formula, space group, method, remark, net magnetic moment [μB per atom]
Y2Rh3Ga, R-3m, r²SCAN+rVV10, -, 0.00
AlCaSiH, P4/nmm, DFT (PBEsol), -, 0.00
AlCo4B4, Immm, r2SCAN meta-GGA, the magnetic order is undecided, 0.00
AlB2-type UB2, -, r2SCAN meta-GGA, the magnetic order is undecided, 0.40